cubic zinc sulfide, B at an interstitial site (B(i)) | HSE06 | nearest-neighbor B-S distance (charge state +3) 1.83 Å | nearest-neighbor B-S distance (charge state +1) 1.65 Å | nearest-neighbor B-S distance (charge state 0) 1.71 Å | nearest-neighbor B-S distance (charge state -1) 1.78 Å